At the transition-state theory on ωB97M-V//r2SCAN+rVV10 level, tetrakis(dimethylamido)hafnium adsorbed on a full inhibitor layer of butanoic acid (bound by nPrCOOH + NH2* → C4H7O2* + NH3; 4.3 per nm²) on amorphous Si3N4 film surface with NH2 and NH site densities of 4.3 and 4.3 nm⁻², respectively (cell footprint 1.16 nm², gas pressure set to 10 Pa) (remark: not checked against measurements; one patch of a glass that a learned potential made; the slab has a lower form; with estimated vibrations) shows a log10(θ) at adsorption-desorption equilibrium for the intact molecule, 250 °C, reactions ignored of -8.3. At the optB88-vdW//rev-vdW-DF2 level, MoCp(CO)(NO) adsorbed on Mo(321) (remark: the same calculation in rev-vdW-DF2 missed its lab check; some starts fell apart, so it may be short-lived) shows a ΔEf (vs. Mo(s), CH4(g), H2O(g), NH3(g), H2(g)) of 4.66 eV. At the DFT-PBEsol level, tetragonal As2 Ba1 Pd2 (space group I4/mmm, tetragonal) (relaxed using the r2SCAN functional) shows a resistivity–mean free path product for transport along a, constant-λ approximation of 14.4 ×10⁻¹⁶ Ω m², a ρλ along the c axis at constant λ of 50.0 ×10⁻¹⁶ Ω m² and a product of bulk resistivity and electron mean free path ρ0λ (constant λ, conductivity averaged over directions) of 18.9 ×10⁻¹⁶ Ω m². According to r2SCAN+rVV10, ClF3 on the pristine trigonal α-quartz SiO2 (0001) surface closed by siloxane bridges (coverage 0.70 × 10¹⁴ cm⁻², molecular state) has a deformation energy of the substrate of 0.01 eV, a molecular deformation energy on adsorption of 0.00 eV, an adsorbate-surface interaction energy E_int at the adsorbed geometry of -0.36 eV, a nonlocal vdW term of the adsorption energy of -0.17 eV, a zero-point vibrational energy difference upon adsorption of 0.02 eV and a largest harmonic wavenumber of the adsorbed species of 739 cm⁻¹. According to r2SCAN + T-matrix and Boltzmann transport, the point defect Co_Ga in α-gallium(III) nitride (defect conc. 1E20/cm3, q = -1, 3 unpaired e⁻, directional avg., excl. free-carrier scattering) (remark: this method missed its lab check on dopants that give free carriers; the defect's scattering is probably a little low; leaves out scattering by the defect's spin or reorientation) has a relative reduction in κph (300 K) of 21 % and an increase in thermal resistivity at 300 K of 1.1 m K/kW. According to ωB97M-V//ωB97X-D3(BJ), gaseous PS2 (name: phosphorus disulfide) (remark: spin-contaminated) has an energy change of the cation on relaxation from the neutral geometry (with rearrangement) of -0.97 eV. According to r2SCAN+rVV10, triethylaluminium adsorbed on a full inhibitor layer of aniline (bound by aniline → C6H6N* + ½ H2; 2.0 per nm²) on bare (110) face of tungsten (in-plane cell area 1.48 nm²) (remark: not checked against measurements; the inhibitors move aside, over an unknown barrier) has an adsorption energy for molecular (undissociated) adsorption, negative if favorable of -2.08 eV. According to HSE06 on r2SCAN geometries, a Ga atom (bonded to 4 O; 3.98 Å from the defect) at interstitial H (charge -1; as H on metal; nearest metals Zn at 1.7 Å, Ga at 1.7 Å, Ga at 3.1 Å, In at 3.4 Å and In at 3.4 Å) in InGaZnO4 in the amorphous phase (remark: such values missed their lab check; a learned potential made the glass; usually not the lowest form at this charge; includes a lasting rearrangement of the glass) has a C_Q(⁷¹Ga) of 11.8 MHz. According to PBEsol (partly with r2SCAN force constants) + T-matrix and Boltzmann transport, the point defect B_i in cubic MgO (magnesia) (space group Fm-3m, cubic) (1×10²⁰ cm⁻³ of defects in the +3 charge state, neglecting phonon-carrier scattering) (remark: the same calculation in r2SCAN missed its lab check on dopants that give free carriers; the defect's scattering is probably a little low) has an average defect scattering rate of 2 THz phonons from the force-constant difference alone of 8.1 ns⁻¹, an average defect scattering rate of 3 THz phonons from the force-constant difference alone of 40 ns⁻¹, an average defect scattering rate of 4 THz phonons from the force-constant difference alone of 110 ns⁻¹, an average defect scattering rate of 6 THz phonons from the force-constant difference alone of 250 ns⁻¹, an average defect scattering rate of 8 THz phonons from the force-constant difference alone of 230 ns⁻¹ and an average defect scattering rate of 12 THz phonons from the force-constant difference alone of 300 ns⁻¹. According to rev-vdW-DF2, the ring fragment cyclo[CH2CHCHCHCHCH] bound to the Si-terminated (111) surface of C54-type TiSi2 (remark: this method missed its lab check) has a ΔE_form (ref. CH4(g) and H2(g)) of 6.16 eV. At the CCSD(T)//ωB97X-D3(BJ) level, the gas-phase ion-pair formation e⁻ + BH(NEtMe) → BH⁻ + NEtMe⁺ (rearranged) + e⁻ (remark: not checked against measurements) shows an Eth (thermochemical, 0 K) of 9.63 eV. At the DFT-r2SCAN level, an O atom (bonded to 3 Ga; 2.90 Å from the defect) at an O vacancy holding one H (charge -1; as H on metal; the missing O was bonded to 3 Ga; nearest metals Ga at 1.7 Å, Ga at 1.9 Å, Ga at 2.2 Å, Ga at 2.7 Å and Ga at 3.2 Å) in amorphous Ga2O3 (remark: not checked against measurements; a learned potential made the glass; metals trap two of the electrons, and in HSE06 such forms are almost never as stable as charge +1; without the cell's charged background, about 0.2 eV higher per unit of positive charge; with the core hole its sign may differ) shows an initial-state ΔBE(O 1s) vs. the O mean in the defect-free film of 0.36 eV and an O 1s binding energy shift in the initial-state approximation, relative to the same atom without the defect of -0.18 eV.